With r²SCAN+rVV10, we obtain for the (0 1 0) facet of Co1 Nb2 Si2 (space group C2/m) (5.5 Å thin film) a work function of 4.56 eV.

With DFT-PBEsol, we obtain for the (11-20) facet of Ca1 Ge2 La1 Pd4 (space group P-6m2) (10.9 Å thin film) a work function of 3.76 eV.

With DFT-HSE06, we obtain for the (100) surface of ZrRu2Si2 (space group I4/mmm) (6.1 Å film) a work function of 4.68 eV.

With DFT-r2SCAN, we obtain for a thin (001)-oriented layer of Al2 Ni1 Pd6 (~12 Å thick ({110} of the parent tetragonal lattice), outermost Al replaced by In) a work function of 4.57 eV.

Calculations on the (1 0 0) facet of Ni1 V8 (space group I4/mmm) (4.3 Å thin film) with DFT-PBEsol (remark: doubtful: the cells may be in different spin or electronic states, so their differences needn't come from the stated change) yield a work function of 3.82 eV.

Calculations on the (1 0 0) facet of Ag1 La1 Pd1 Sn2 (space group P4/nmm) (4.6 Å thin film) with r²SCAN+SOC yield a work function of 4.17 eV.

Calculations on the (1 0 0) facet of Ag2 Ga1 Zn8 (space group C2/m) (13.4 Å thin film) with DFT-HSE06 yield a work function of 4.06 eV.

Calculations on the (101) surface of Ba5Sr4Mg (space group P4/mmm) (12.9 Å film) with r²SCAN+SOC yield a work function of 2.40 eV.